Calculated properties

Formula & System & Theory & Remark & Binding energy (positive if bound) relative to interstitial H 7.2 Å into the 4H-SiC (Fermi level at the VBM of 4H-SiC) [eV] \\
\hline
regular C-C bond plus H near the SiO$_{2}$-on-4H-SiC interface, polar faces, model 4 & depth 1.1 Å in the 4H-SiC, SiO$_{2}$ on Si-face (0001), interface 1 & DFT-HSE06 & one site in one model; the passivant doesn't stay bonded at the defect; not checked against measurements & 1.50 \\